Zr5Al3C in P6_3/mcm, no. 193; r2SCAN meta-GGA; Fermi-level density of states normalized to its average on the fuller side 0.80; average density of states on the fuller side 0.86 per eV per atom
LiPtH2 in P4/mmm, no. 123; r2SCAN meta-GGA; Fermi-level density of states normalized to its average on the fuller side 0.85; average density of states on the fuller side 0.15 per eV per atom
Li2PtSn in F-43m; r2SCAN meta-GGA; Fermi-level density of states normalized to its average on the fuller side 0.94; average density of states on the fuller side 0.34 per eV per atom